Computed values

* AlPN2 (P-6m2): r2SCAN+rVV10 D(E) averaged from about 0.2 eV below to about 0.2 eV above E_F 0.367 states/eV per atom